r2SCAN+SOC run on Pt5Rh (C2/m) finished: volume = 15.0 Å³ per atom
r²SCAN run on Y4AsP2Te (Cmmm) finished: volume = 24.9 Å³ per atom